According to r2SCAN, of the electrons alone, at long wavelengths, NaBiF6 (space group R-3) has an index of refraction of 1.441 and a linear birefringence of 0.010. At the r2SCAN, of the electrons alone, at long wavelengths level, ReGaCs$_{2}$O$_{6}$ (space group P$\bar{1}$) shows an index of refraction of 1.628 and a linear birefringence of 0.056. At the r2SCAN, of the electrons alone, at long wavelengths level, SrIF (space group Pnma) shows an index of refraction of 1.791 and a linear birefringence of 0.026. At the r2SCAN, of the electrons alone, at long wavelengths level, Hf$_{3}$Ac$_{2}$O$_{9}$ (space group P$\bar{3}$c1) shows an index of refraction of 2.056 and a linear birefringence of 0.039. According to r2SCAN, of the electrons alone, at long wavelengths, ScCuBa$_{2}$O$_{4}$ (space group P4/mmm) has an index of refraction of 2.108 and a linear birefringence of 0.007. At the r2SCAN, of the electrons alone, at long wavelengths level, MgZrN2 (space group R-3m) shows an index of refraction of 2.773 and a linear birefringence of 0.415. At the r2SCAN, of the electrons alone, at long wavelengths level, SnRb$_{2}$O$_{3}$ (space group Cmcm) shows an index of refraction of 1.741 and a linear birefringence of 0.092. According to r2SCAN, of the electrons alone, at long wavelengths, LaBO$_{3}$ (space group Pnma) has an index of refraction of 1.893 and a linear birefringence of 0.099. In experiments on it, the refractive index is 1.8 (at 589 nm, least principal value). At the r2SCAN, of the electrons alone, at long wavelengths level, TaLiF$_{6}$ (space group R$\bar{3}$) shows an index of refraction of 1.457 and a linear birefringence of 0.001. At the PBEsol, of the electrons alone, at long wavelengths level, orthorhombic Sc₃ErO₆ (space group #54) shows an index of refraction of 2.123 and a linear birefringence of 0.006. According to r2SCAN, of the electrons alone, at long wavelengths, TaSbO4 (space group P21/c) has an index of refraction of 2.176 and a linear birefringence of 0.154. In the lab, TaSbO4 (stibiotantalite, Pna21) shows a refractive index of 2.374 (at 589 nm, least principal value) and a size of the birefringence of 0.08 (single crystal, at 589 nm). At the r2SCAN, of the electrons alone, at long wavelengths level, TaCaO$_{2}$N (space group Pmc2$_{1}$) shows an index of refraction of 2.472 and a linear birefringence of 0.429. According to r2SCAN, of the electrons alone, OsSbS (space group P2$_{1}$/c) has an index of refraction of 4.024 and a linear birefringence of 0.185. According to r2SCAN, of the electrons alone, at long wavelengths, K$_{2}$NbO$_{4}$H (space group P1) has an index of refraction of 1.917 and a linear birefringence of 0.225. According to r2SCAN, of the electrons alone, at long wavelengths, Cd$_{2}$At$_{2}$I$_{2}$O$_{12}$ (space group P2$_{1}$) has an index of refraction of 2.156 and a linear birefringence of 0.044. At the r2SCAN, of the electrons alone, at long wavelengths level, AlMgNaF$_{6}$ (space group Imma) shows an index of refraction of 1.312 and a linear birefringence of 0.005. At the r2SCAN, of the electrons alone, at long wavelengths level, GaAgGeSe$_{4}$ (space group I$\bar{4}$) shows an index of refraction of 2.756 and a linear birefringence of 0.065. At the r2SCAN, of the electrons alone, at long wavelengths level, CuLa$_{3}$GeO$_{7}$ (space group P6$_{3}$) shows an index of refraction of 2.132 and a linear birefringence of 0.041. According to r2SCAN, of the electrons alone, at long wavelengths, ordered Zr$_{0.5}$Ti$_{0.5}$O$_{2}$ (space group Cmm2) has an index of refraction of 2.302 and a linear birefringence of 0.079. Experimentally, Zr0.5Ti0.5O2 (Pbcn) has a refractive index of 2.2 (film, at 500 nm). At the r2SCAN, of the electrons alone, at long wavelengths level, arsenopyrite-type RuSbTe shows an index of refraction of 4.490 and a linear birefringence of 0.219. According to r2SCAN, of the electrons alone, at long wavelengths, Li$_{2}$SiF$_{6}$ (space group P$\bar{3}$m1) has an index of refraction of 1.272 and a linear birefringence of 0.013. At the r2SCAN, of the electrons alone, at long wavelengths level, ReBiRb$_{2}$O$_{6}$ (space group R3m) shows an index of refraction of 1.746 and a linear birefringence of 0.114. At the r2SCAN, of the electrons alone, at long wavelengths level, NbNaO$_{2}$F$_{2}$ (space group Pc) shows an index of refraction of 1.826 and a linear birefringence of 0.383. At the r2SCAN, of the electrons alone, at long wavelengths level, NaI$_{2}$F (space group P$\bar{6}$m2) shows an index of refraction of 1.914 and a linear birefringence of 0.604. According to r2SCAN, of the electrons alone, at long wavelengths, Ca4Si3O9(OH)2 (space group Ama2) has an index of refraction of 1.659 and a linear birefringence of 0.004. In the lab, Ca4Si3O9(OH)2 (foshagite, P-1) shows a refractive index of 1.594 (at 589 nm, least principal value). According to r2SCAN, of the electrons alone, at long wavelengths, BeNa$_{2}$F$_{4}$ (space group P2$_{1}$/c) has an index of refraction of 1.324 and a linear birefringence of 0.003. At the r2SCAN, of the electrons alone level, NaKSe$_{3}$ (space group Cmc2$_{1}$) shows an index of refraction of 2.560 and a linear birefringence of 1.073. According to r2SCAN, of the electrons alone, at long wavelengths, ScTa3O6 (space group P6322) has an index of refraction of 2.930 and a linear birefringence of 0.938. At the r2SCAN, of the electrons alone, at long wavelengths level, TaAlPb$_{2}$O$_{6}$ (space group Fm$\bar{3}$m) shows an index of refraction of 2.420 and a linear birefringence of 0.000. At the r2SCAN, of the electrons alone, at long wavelengths level, B$_{2}$O$_{3}$ (space group Fdd2) shows an index of refraction of 1.561 and a linear birefringence of 0.184. In experiments on B2O3 (amorphous), the refractive index is 1.459. In experiments on B2O3 (hexagonal, P3121), the size of the birefringence is 0.033. At the r2SCAN, of the electrons alone, at long wavelengths level, ZrLi$_{2}$Te$_{3}$ (space group C2/m) shows an index of refraction of 3.286 and a linear birefringence of 0.578. According to r2SCAN, of the electrons alone, NbOI$_{2}$ (space group C2) has an index of refraction of 2.491 and a linear birefringence of 0.694.